Formula, Case, Functional, Remark, DOS within ~0.2 eV of EF [states/eV per atom], Spin polarization around the Fermi energy [%]
beta-plutonium sesquioxide, +1.2% uniaxial strain parallel to [11-20], PBEsol, doubtful, 1.917, 100